Calculated properties

LDA on r²SCAN+rVV10 geometries run on vacuum-separated HfO2 (100) slab containing 6 cation planes and constructed from the non-centrosymmetric orthorhombic structure (space group Pca2_1), polar axis c, 1×2 cell, bare, doped with 2 Al for Hf and 1 O vacancy per 51 Å² cell, dopants in the middle layers (remark: not checked against measurements; the doped film is only metastable) finished: solution energy relative to corundum and monoclinic HfO2 = 1.317 eV per Al, absolute value of the change in the vacuum potential jump on dopant incorporation = 0.31 eV
LDA on r²SCAN+rVV10 geometries run on a free-standing (100) film of 6 cation layers cut from polar orthorhombic (Pca21) ZrO2, polar axis c, 1×2 cell, bare, doped with 2 Al for Zr and 1 O vacancy per 51 Å² cell, dopants in the second cation layer (remark: not checked against measurements; the doped film is only metastable) finished: solution energy relative to corundum and monoclinic ZrO2 = 0.852 eV per Al, change in vacuum-level discontinuity on dopant incorporation (surface near the dopants minus remote surface) = -0.10 eV